* Li8N2Te (space group I41md), Si on N's site: HSE (remark: further charges may be stable) E(3+/0) - E_VBM 1.11 eV, E_CBM - E(3+/0) 2.28 eV, E(0/-) - E_VBM 1.86 eV, E_CBM - E(0/-) 1.53 eV
* Ga2InSb3 (space group Cc, monoclinic), In-site Mg (Mg(In)), in the growth that favours it most: r2SCAN+rVV10 with HSE06 band edges E_form (EF at midgap) 0.29 eV
* TlDySe2 (space group R-3m), Pb on Tl's site: r2SCAN+rVV10 with HSE06 band edges (remark: further charges may be stable) number of unpaired electrons in the +1 charge state 0.00, number of unpaired electrons in the 0 charge state 1
* LaPd4Sb (space group Cmmm), (010) surface, ending in LaSb over Pd and, on the other side, ending in Pd over 2 Pd: r²SCAN mean E_surf 1.10 J/m^2, mean tensile surface stress averaged over in-plane directions 1.1 N/m